Relaxed structures from a DFT study of Re on Ag's site at the coherent twin boundary on (111) in Ag (Fm-3m)

They can include metastable forms and reference structures, such as a clean host or a free molecule. Learned potentials proposed many of the starting structures, and made any amorphous part.

A guest at one site (Ag167Re, net moment 2.5 μB), relaxed in r2SCAN:
168
Lattice="8.7081 -5.0276 0 0 10.0552 0 0 0 33.2044" pbc="T T T"
Ag 5.809 -3.354 2.369
Ag 1.453 -0.839 2.362
Ag 4.354 -0.838 2.362
Ag 7.257 -0.837 2.362
Ag 0 1.678 2.362
Ag 2.899 1.674 2.369
Ag 5.805 1.676 2.362
Ag 1.451 4.19 2.362
Ag 4.354 4.189 2.362
Ag 7.255 4.189 2.362
Ag 0 6.708 2.369
Ag 2.903 6.703 2.362
Ag 7.269 -4.197 4.744
Ag 2.911 -1.68 4.727
Ag 5.808 -1.677 4.733
Ag 1.439 0.831 4.744
Ag 4.352 0.836 4.733
Ag 7.256 0.841 4.733
Ag 5.797 3.347 4.727
Ag 0 3.361 4.727
Ag 2.9 3.351 4.733
Ag 1.452 5.868 4.733
Ag 4.356 5.864 4.733
Ag 0 8.394 4.744
Ag 4.351 -2.512 7.104
Ag 7.269 -2.535 7.104
Re 0 0 7.104
Ag 2.879 0 7.104
Ag 5.805 0 7.104
Ag 1.439 2.493 7.104
Ag 4.357 2.516 7.104
Ag 7.269 2.535 7.104
Ag 0 5.024 7.104
Ag 2.903 5.028 7.104
Ag 5.83 5.028 7.104
Ag 1.439 7.562 7.104
Ag 7.269 -4.197 9.465
Ag 2.911 -1.68 9.481
Ag 5.808 -1.677 9.475
Ag 1.439 0.831 9.465
Ag 4.352 0.836 9.475
Ag 7.256 0.841 9.475
Ag 5.797 3.347 9.481
Ag 0 3.361 9.481
Ag 2.9 3.351 9.475
Ag 1.452 5.868 9.475
Ag 4.356 5.864 9.475
Ag 0 8.394 9.465
Ag 5.809 -3.354 11.839
Ag 1.453 -0.839 11.846
Ag 4.354 -0.838 11.846
Ag 7.257 -0.837 11.846
Ag 0 1.678 11.846
Ag 2.899 1.674 11.839
Ag 5.805 1.676 11.846
Ag 1.451 4.19 11.846
Ag 4.354 4.189 11.846
Ag 7.255 4.189 11.846
Ag 0 6.708 11.839
Ag 2.903 6.703 11.846
Ag 4.355 -2.514 14.219
Ag 7.256 -2.513 14.214
Ag 0 0 14.216
Ag 2.904 0 14.214
Ag 5.805 0 14.216
Ag 1.452 2.514 14.214
Ag 4.354 2.514 14.219
Ag 7.256 2.513 14.214
Ag 0 5.028 14.219
Ag 2.903 5.028 14.216
Ag 5.805 5.028 14.214
Ag 1.452 7.541 14.214
Ag 7.257 -4.19 16.586
Ag 2.902 -1.675 16.587
Ag 5.807 -1.676 16.588
Ag 1.452 0.838 16.586
Ag 4.353 0.837 16.588
Ag 7.256 0.839 16.588
Ag 0 3.35 16.587
Ag 2.901 3.352 16.588
Ag 5.807 3.352 16.587
Ag 1.452 5.867 16.588
Ag 4.355 5.864 16.588
Ag 0 8.379 16.586
Ag 5.806 -3.352 18.959
Ag 1.451 -0.838 18.959
Ag 4.354 -0.839 18.959
Ag 7.258 -0.837 18.959
Ag 0 1.675 18.959
Ag 2.902 1.676 18.959
Ag 5.804 1.677 18.959
Ag 1.45 4.19 18.959
Ag 4.354 4.188 18.959
Ag 7.257 4.19 18.959
Ag 0 6.704 18.959
Ag 2.904 6.704 18.959
Ag 4.354 -2.514 21.332
Ag 7.256 -2.513 21.33
Ag 0 0 21.331
Ag 2.903 0 21.33
Ag 5.805 0 21.328
Ag 1.452 2.514 21.33
Ag 4.354 2.514 21.332
Ag 7.256 2.513 21.33
Ag 0 5.028 21.332
Ag 2.903 5.028 21.328
Ag 5.805 5.028 21.33
Ag 1.452 7.541 21.33
Ag 7.257 -4.19 23.706
Ag 2.902 -1.675 23.706
Ag 5.806 -1.675 23.706
Ag 1.451 0.838 23.706
Ag 4.354 0.837 23.706
Ag 7.256 0.838 23.706
Ag 0 3.351 23.706
Ag 2.902 3.352 23.706
Ag 5.806 3.352 23.706
Ag 1.452 5.866 23.706
Ag 4.354 5.865 23.706
Ag 0 8.38 23.706
Ag 4.354 -2.514 26.08
Ag 7.256 -2.513 26.083
Ag 0 0 26.081
Ag 2.903 0 26.083
Ag 5.805 0 26.085
Ag 1.452 2.514 26.083
Ag 4.354 2.514 26.08
Ag 7.256 2.513 26.083
Ag 0 5.028 26.08
Ag 2.903 5.028 26.085
Ag 5.805 5.028 26.083
Ag 1.452 7.541 26.083
Ag 5.806 -3.352 28.454
Ag 1.451 -0.838 28.453
Ag 4.354 -0.839 28.454
Ag 7.258 -0.837 28.454
Ag 0 1.675 28.453
Ag 2.902 1.676 28.454
Ag 5.804 1.677 28.454
Ag 1.45 4.19 28.454
Ag 4.354 4.188 28.454
Ag 7.257 4.19 28.453
Ag 0 6.704 28.454
Ag 2.904 6.704 28.454
Ag 7.257 -4.19 30.827
Ag 2.902 -1.675 30.826
Ag 5.807 -1.676 30.825
Ag 1.452 0.838 30.827
Ag 4.353 0.837 30.825
Ag 7.256 0.839 30.825
Ag 0 3.35 30.826
Ag 2.901 3.352 30.825
Ag 5.807 3.352 30.826
Ag 1.452 5.867 30.825
Ag 4.355 5.864 30.825
Ag 0 8.379 30.827
Ag 4.355 -2.514 33.194
Ag 7.256 -2.513 33.199
Ag 0 0 33.197
Ag 2.904 0 33.199
Ag 5.805 0 33.197
Ag 1.452 2.514 33.199
Ag 4.354 2.514 33.194
Ag 7.256 2.513 33.199
Ag 0 5.028 33.194
Ag 2.903 5.028 33.197
Ag 5.805 5.028 33.199
Ag 1.452 7.541 33.199

A guest at one site (Ag167Re, net moment 2.3 μB), relaxed in r2SCAN:
168
Lattice="8.7081 -5.0276 0 0 10.0552 0 0 0 33.2044" pbc="T T T"
Ag 7.261 -2.516 0.001
Ag 4.35 2.511 0.001
Ag 1.451 7.546 0.001
Ag 1.451 -0.825 2.38
Ag 4.366 -0.845 2.355
Ag 7.262 -0.838 2.363
Ag 0.012 1.669 2.38
Ag 2.891 1.669 2.38
Ag 5.803 1.672 2.363
Ag 8.706 1.68 2.363
Ag 1.451 4.203 2.355
Ag 4.349 4.189 2.363
Ag 7.245 4.183 2.355
Ag 2.905 6.708 2.363
Ag 5.808 6.699 2.363
Ag 7.28 -4.19 4.729
Ag 2.891 -1.656 4.729
Ag 5.806 -1.676 4.729
Re 1.451 0.838 4.728
Ag 4.331 0.838 4.729
Ag 7.257 0.838 4.729
Ag 0.012 3.332 4.729
Ag 2.891 3.332 4.729
Ag 5.805 3.352 4.729
Ag 1.451 5.866 4.729
Ag 4.354 5.866 4.729
Ag 0.011 8.4 4.729
Ag 7.245 -2.507 7.107
Ag 0.014 0.008 7.084
Ag 2.889 0.008 7.084
Ag 5.802 0.003 7.099
Ag 8.707 -0.005 7.099
Ag 1.451 2.498 7.084
Ag 4.366 2.521 7.107
Ag 7.262 2.515 7.099
Ag 2.904 5.023 7.099
Ag 5.809 5.031 7.099
Ag 1.451 7.528 7.107
Ag 4.349 7.543 7.099
Ag 2.905 -1.673 9.473
Ag 5.805 -1.675 9.472
Ag 1.451 0.838 9.472
Ag 4.353 0.835 9.473
Ag 7.257 0.838 9.47
Ag 0.003 3.352 9.473
Ag 2.899 3.352 9.473
Ag 5.806 3.352 9.472
Ag 8.706 3.355 9.473
Ag 1.451 5.865 9.472
Ag 4.354 5.866 9.47
Ag 7.258 5.862 9.473
Ag 5.804 -3.351 11.842
Ag 1.451 -0.838 11.843
Ag 4.354 -0.838 11.847
Ag 7.255 -0.837 11.842
Ag 0 1.676 11.843
Ag 2.903 1.676 11.843
Ag 5.807 1.677 11.842
Ag 1.451 4.19 11.847
Ag 4.356 4.191 11.842
Ag 7.257 4.19 11.847
Ag 0 6.701 11.842
Ag 2.903 6.701 11.842
Ag 7.257 -2.514 14.213
Ag 0 0 14.216
Ag 2.903 0 14.216
Ag 5.805 0.002 14.217
Ag 8.707 -0.001 14.217
Ag 1.451 2.514 14.216
Ag 4.354 2.514 14.213
Ag 7.259 2.513 14.217
Ag 2.904 5.026 14.217
Ag 5.806 5.03 14.217
Ag 1.451 7.542 14.213
Ag 4.352 7.541 14.217
Ag 7.257 -4.189 16.589
Ag 2.902 -1.675 16.589
Ag 5.806 -1.676 16.585
Ag 1.451 0.838 16.586
Ag 4.353 0.838 16.589
Ag 7.257 0.838 16.59
Ag 0 3.351 16.589
Ag 2.903 3.351 16.589
Ag 5.805 3.352 16.585
Ag 1.451 5.866 16.585
Ag 4.354 5.866 16.59
Ag 0.001 8.38 16.589
Ag 5.806 -3.351 18.96
Ag 1.451 -0.837 18.959
Ag 4.355 -0.839 18.96
Ag 7.256 -0.839 18.96
Ag 0.001 1.675 18.959
Ag 2.902 1.675 18.959
Ag 5.805 1.677 18.96
Ag 1.451 4.191 18.96
Ag 4.354 4.189 18.96
Ag 7.256 4.189 18.96
Ag 0.001 6.704 18.96
Ag 2.902 6.704 18.96
Ag 4.354 -2.514 21.332
Ag 7.258 -2.515 21.331
Ag 0 0 21.332
Ag 2.903 0 21.332
Ag 5.806 0 21.332
Ag 1.451 2.514 21.332
Ag 4.353 2.513 21.331
Ag 7.257 2.513 21.332
Ag -0.001 5.028 21.332
Ag 2.903 5.028 21.332
Ag 5.805 5.028 21.332
Ag 1.451 7.543 21.331
Ag 7.256 -4.19 23.708
Ag 2.903 -1.676 23.708
Ag 5.806 -1.676 23.705
Ag 1.451 0.838 23.707
Ag 4.355 0.838 23.708
Ag 7.257 0.838 23.711
Ag 0 3.352 23.708
Ag 2.903 3.352 23.708
Ag 5.805 3.351 23.705
Ag 1.451 5.867 23.705
Ag 4.354 5.866 23.711
Ag -0.001 8.379 23.708
Ag 4.355 -2.513 26.084
Ag 7.257 -2.514 26.084
Ag 0.001 0 26.084
Ag 2.902 0 26.084
Ag 5.805 -0.002 26.084
Ag 1.451 2.513 26.084
Ag 4.353 2.513 26.084
Ag 7.255 2.515 26.084
Ag 0.002 5.028 26.084
Ag 2.901 5.028 26.084
Ag 5.806 5.026 26.084
Ag 1.451 7.542 26.084
Ag 5.806 -3.353 28.455
Ag 1.451 -0.838 28.458
Ag 4.353 -0.837 28.457
Ag 7.258 -0.838 28.455
Ag 0 1.676 28.458
Ag 2.903 1.676 28.458
Ag 5.805 1.674 28.455
Ag 1.451 4.189 28.457
Ag 4.352 4.19 28.455
Ag 7.258 4.19 28.457
Ag -0.001 6.705 28.455
Ag 2.904 6.705 28.455
Ag 7.257 -4.19 30.83
Ag 2.903 -1.676 30.83
Ag 5.806 -1.676 30.824
Ag 1.451 0.838 30.829
Ag 4.354 0.838 30.83
Ag 7.257 0.838 30.826
Ag 0 3.352 30.83
Ag 2.903 3.352 30.83
Ag 5.805 3.351 30.824
Ag 1.451 5.866 30.824
Ag 4.354 5.866 30.826
Ag 0 8.379 30.83
Ag 4.355 -2.515 33.195
Ag -0.001 0 33.201
Ag 2.903 0 33.201
Ag 5.807 -0.001 33.195
Ag 1.451 2.515 33.201
Ag 7.256 2.513 33.195
Ag 0 5.029 33.195
Ag 2.903 5.029 33.195
Ag 5.804 5.027 33.195

A guest at one site (Ag167Re, net moment 2.3 μB), relaxed in r2SCAN:
168
Lattice="8.7081 -5.0276 0 0 10.0552 0 0 0 33.2044" pbc="T T T"
Ag 2.903 0.014 0.01
Ag 1.463 2.507 0.01
Ag 4.342 2.507 0.01
Ag 5.805 -3.352 2.359
Ag 1.463 -0.818 2.359
Ag 4.343 -0.818 2.359
Ag 7.257 -0.838 2.359
Ag 0.023 1.676 2.359
Re 2.903 1.676 2.359
Ag 5.782 1.676 2.359
Ag 1.463 4.17 2.359
Ag 4.342 4.17 2.359
Ag 7.257 4.19 2.359
Ag 0 6.703 2.359
Ag 2.903 6.703 2.359
Ag 7.259 -4.185 4.725
Ag 5.8 -1.676 4.725
Ag 8.697 -1.669 4.733
Ag 1.463 0.845 4.707
Ag 4.342 0.845 4.707
Ag 7.254 0.842 4.725
Ag 2.903 3.338 4.707
Ag 5.817 3.358 4.733
Ag 1.449 5.861 4.725
Ag 4.356 5.861 4.725
Ag 0.005 8.38 4.725
Ag 2.903 8.366 4.733
Ag 7.256 -2.513 7.101
Ag 0.005 0.003 7.09
Ag 2.903 0 7.096
Ag 5.801 0.003 7.09
Ag 8.707 0 7.101
Ag 1.451 2.514 7.096
Ag 4.354 2.514 7.096
Ag 7.258 2.515 7.101
Ag 2.903 5.022 7.09
Ag 5.806 5.028 7.101
Ag 1.452 7.54 7.101
Ag 4.354 7.54 7.101
Ag 2.903 -1.677 9.474
Ag 5.807 -1.677 9.473
Ag 1.452 0.838 9.471
Ag 4.354 0.838 9.471
Ag 7.258 0.837 9.473
Ag -0.001 3.352 9.474
Ag 2.903 3.351 9.471
Ag 5.806 3.352 9.474
Ag 8.707 3.351 9.473
Ag 1.451 5.867 9.473
Ag 4.354 5.867 9.473
Ag 7.255 5.865 9.473
Ag 5.805 -3.352 11.849
Ag 1.452 -0.838 11.843
Ag 4.354 -0.838 11.843
Ag 7.256 -0.838 11.845
Ag 0 1.676 11.843
Ag 2.903 1.676 11.844
Ag 5.805 1.676 11.843
Ag 1.451 4.19 11.843
Ag 4.354 4.19 11.843
Ag 7.257 4.19 11.845
Ag 0 6.703 11.849
Ag 2.903 6.703 11.845
Ag 4.353 -2.513 14.217
Ag 7.258 -2.513 14.217
Ag 0.001 0 14.216
Ag 2.903 0 14.217
Ag 5.805 0 14.216
Ag 1.452 2.514 14.217
Ag 4.354 2.514 14.217
Ag 7.256 2.515 14.217
Ag 0 5.026 14.217
Ag 2.903 5.027 14.216
Ag 5.805 5.026 14.217
Ag 1.452 7.542 14.217
Ag 7.257 -4.19 16.588
Ag 5.806 -1.675 16.588
Ag 8.707 -1.675 16.59
Ag 1.452 0.838 16.589
Ag 4.353 0.838 16.589
Ag 7.256 0.837 16.588
Ag 2.903 3.351 16.589
Ag 5.807 3.352 16.59
Ag 1.452 5.865 16.588
Ag 4.353 5.865 16.588
Ag 0 8.38 16.588
Ag 2.903 8.378 16.59
Ag 5.805 -3.352 18.961
Ag 1.451 -0.837 18.961
Ag 4.354 -0.837 18.961
Ag 7.257 -0.838 18.961
Ag 0 1.676 18.961
Ag 2.903 1.676 18.961
Ag 5.805 1.676 18.961
Ag 1.452 4.189 18.961
Ag 4.354 4.189 18.961
Ag 7.257 4.19 18.961
Ag 0 6.703 18.961
Ag 2.903 6.703 18.961
Ag 4.354 -2.513 21.334
Ag 7.257 -2.514 21.334
Ag 2.903 0.001 21.333
Ag 5.807 -0.001 21.333
Ag 1.452 2.513 21.333
Ag 4.353 2.513 21.333
Ag 7.256 2.514 21.334
Ag 0 5.027 21.334
Ag 2.903 5.029 21.333
Ag 5.805 5.027 21.334
Ag 8.707 5.027 21.333
Ag 1.452 7.542 21.334
Ag 2.903 -1.675 23.71
Ag 5.807 -1.675 23.709
Ag 1.452 0.838 23.709
Ag 4.354 0.838 23.709
Ag 7.257 0.836 23.709
Ag 0.001 3.351 23.71
Ag 2.903 3.351 23.709
Ag 5.805 3.351 23.71
Ag 8.707 3.353 23.709
Ag 1.453 5.866 23.709
Ag 4.353 5.866 23.709
Ag 7.257 5.864 23.709
Ag 4.355 -2.512 26.085
Ag 7.258 -2.515 26.085
Ag 0.001 0 26.086
Ag 2.903 0 26.088
Ag 5.805 0 26.086
Ag 1.451 2.514 26.088
Ag 4.354 2.514 26.088
Ag 7.256 2.512 26.085
Ag 0.002 5.028 26.085
Ag 2.903 5.027 26.086
Ag 5.804 5.028 26.085
Ag 1.45 7.543 26.085
Ag 5.805 -3.352 28.455
Ag 1.451 -0.838 28.46
Ag 4.354 -0.838 28.46
Ag 7.257 -0.838 28.454
Ag 0 1.676 28.46
Ag 2.903 1.676 28.459
Ag 5.805 1.676 28.46
Ag 1.451 4.19 28.46
Ag 4.354 4.19 28.46
Ag 7.256 4.189 28.454
Ag 0 6.703 28.455
Ag 2.903 6.704 28.454
Ag 2.903 -1.671 30.836
Ag 5.807 -1.677 30.825
Ag 1.451 0.838 30.831
Ag 4.355 0.838 30.831
Ag 7.258 0.837 30.825
Ag 0.004 3.349 30.836
Ag 5.801 3.349 30.836
Ag 2.903 3.352 30.831
Ag 8.707 3.351 30.825
Ag 1.451 5.867 30.825
Ag 4.354 5.867 30.825
Ag 7.255 5.865 30.825
Ag 4.356 -2.509 33.197
Ag 7.259 -2.518 33.197
Ag 5.817 -0.007 33.189
Ag 7.254 2.509 33.197
Ag 0.005 5.028 33.197
Ag 2.903 5.041 33.189
Ag 5.8 5.028 33.197
Ag 8.696 5.021 33.189
Ag 1.449 7.546 33.197

A guest at one site (Ag167Re, net moment 2.3 μB), relaxed in r2SCAN:
168
Lattice="8.7081 -5.0276 0 0 10.0552 0 0 0 33.2044" pbc="T T T"
Ag 1.44 -0.831 2.337
Ag 0 1.662 2.337
Ag 7.269 4.196 2.337
Ag 5.794 -3.345 2.363
Ag 4.351 -0.834 2.354
Ag 7.254 -0.842 2.354
Ag 2.915 1.683 2.363
Ag 5.81 1.676 2.354
Ag 1.454 4.185 2.354
Ag 4.357 4.194 2.354
Ag 0 6.69 2.363
Ag 2.898 6.704 2.354
Ag 7.256 -4.189 4.72
Ag 2.898 -1.673 4.716
Ag 5.804 -1.675 4.726
Ag 1.452 0.838 4.72
Ag 4.355 0.838 4.726
Ag 7.256 0.837 4.726
Ag 0 3.347 4.716
Ag 2.904 3.353 4.726
Ag 5.81 3.354 4.716
Ag 1.452 5.864 4.726
Ag 4.353 5.866 4.726
Ag 0 8.379 4.72
Ag 4.354 -2.514 7.102
Ag 7.257 -2.513 7.095
Ag 0 0 7.096
Ag 2.903 -0.001 7.095
Ag 5.805 0 7.101
Ag 1.451 2.514 7.095
Ag 4.354 2.514 7.102
Ag 7.256 2.514 7.095
Ag 0 5.028 7.102
Ag 2.903 5.028 7.101
Ag 5.805 5.027 7.095
Ag 1.452 7.542 7.095
Ag 7.256 -4.189 9.472
Ag 2.902 -1.676 9.472
Ag 5.807 -1.676 9.476
Ag 1.452 0.838 9.472
Ag 4.353 0.836 9.476
Ag 7.256 0.84 9.476
Ag 0 3.351 9.472
Ag 2.901 3.351 9.476
Ag 5.806 3.352 9.472
Ag 1.452 5.867 9.476
Ag 4.355 5.864 9.476
Ag 0 8.379 9.472
Ag 5.806 -3.352 11.847
Ag 1.451 -0.838 11.845
Ag 4.353 -0.84 11.846
Ag 7.259 -0.838 11.846
Ag 0 1.675 11.845
Ag 2.902 1.676 11.847
Ag 5.804 1.677 11.846
Ag 1.449 4.19 11.846
Ag 4.355 4.188 11.846
Ag 7.257 4.19 11.845
Ag 0 6.704 11.847
Ag 2.904 6.705 11.846
Ag 4.354 -2.514 14.221
Ag 7.257 -2.513 14.218
Ag 0 0 14.218
Ag 2.903 0 14.218
Ag 5.805 0 14.215
Ag 1.451 2.514 14.218
Ag 4.354 2.514 14.221
Ag 7.256 2.514 14.218
Ag 0 5.027 14.221
Ag 2.903 5.028 14.215
Ag 5.805 5.027 14.218
Ag 1.452 7.541 14.218
Ag 7.257 -4.19 16.59
Ag 2.902 -1.675 16.591
Ag 5.806 -1.675 16.59
Ag 1.451 0.838 16.59
Ag 4.354 0.837 16.59
Ag 7.256 0.838 16.59
Ag 0 3.351 16.591
Ag 2.902 3.352 16.59
Ag 5.806 3.352 16.591
Ag 1.452 5.866 16.59
Ag 4.354 5.865 16.59
Ag 0 8.38 16.59
Ag 5.804 -3.351 18.961
Ag 1.45 -0.837 18.963
Ag 4.354 -0.839 18.963
Ag 7.258 -0.838 18.963
Ag 0 1.674 18.963
Ag 2.904 1.677 18.961
Ag 5.805 1.677 18.963
Ag 1.45 4.19 18.963
Ag 4.354 4.189 18.963
Ag 7.258 4.19 18.963
Ag 0 6.702 18.961
Ag 2.903 6.704 18.963
Ag 4.354 -2.514 21.337
Ag 7.257 -2.515 21.334
Ag 0 0 21.338
Ag 2.902 0 21.334
Ag 5.805 0 21.333
Ag 1.451 2.513 21.334
Ag 4.354 2.514 21.337
Ag 7.258 2.514 21.334
Ag 0 5.027 21.337
Ag 2.903 5.028 21.333
Ag 5.806 5.028 21.334
Ag 1.45 7.542 21.334
Ag 7.257 -4.19 23.713
Ag 2.902 -1.675 23.712
Ag 5.807 -1.676 23.71
Ag 1.451 0.838 23.713
Ag 4.353 0.837 23.71
Ag 7.256 0.839 23.71
Ag 0 3.351 23.712
Ag 2.901 3.352 23.71
Ag 5.806 3.352 23.712
Ag 1.452 5.867 23.71
Ag 4.355 5.864 23.71
Ag 0 8.379 23.713
Ag 4.355 -2.514 26.084
Ag 7.257 -2.514 26.09
Ag 0 0 26.089
Ag 2.903 0 26.09
Ag 5.805 0 26.085
Ag 1.451 2.514 26.09
Ag 4.353 2.513 26.084
Ag 7.257 2.514 26.09
Ag 0 5.028 26.084
Ag 2.903 5.028 26.085
Ag 5.805 5.028 26.09
Ag 1.451 7.541 26.09
Ag 5.81 -3.354 28.465
Ag 1.452 -0.838 28.461
Ag 4.355 -0.839 28.455
Ag 7.257 -0.837 28.455
Ag 0 1.677 28.461
Ag 2.898 1.673 28.465
Ag 5.804 1.675 28.455
Ag 1.452 4.191 28.455
Ag 4.353 4.189 28.455
Ag 7.256 4.189 28.461
Ag 0 6.709 28.465
Ag 2.904 6.703 28.455
Ag 7.269 -4.196 30.844
Ag 2.915 -1.683 30.818
Ag 5.81 -1.676 30.827
Ag 1.44 0.831 30.844
Ag 4.351 0.834 30.827
Ag 7.254 0.842 30.827
Ag 5.794 3.345 30.818
Ag 0 3.365 30.818
Ag 2.898 3.352 30.827
Ag 1.454 5.87 30.827
Ag 4.357 5.861 30.827
Ag 0 8.393 30.844
Ag 4.354 -2.514 33.193
Ag 7.268 -2.534 33.193
Re 0 0 33.193
Ag 2.88 0 33.193
Ag 5.805 0 33.193
Ag 1.44 2.494 33.193
Ag 4.354 2.514 33.193
Ag 7.268 2.534 33.193
Ag 0 5.028 33.193
Ag 2.903 5.028 33.193
Ag 5.828 5.028 33.193
Ag 1.44 7.561 33.193
